Simulation summary

SiGe (space group Cm), Bi substitutional on Ge (site 3 of 6), on 1 of 18 sublattice sites by MACE-MPA-0 (machine-learned potential) → substitution energy 0.9 eV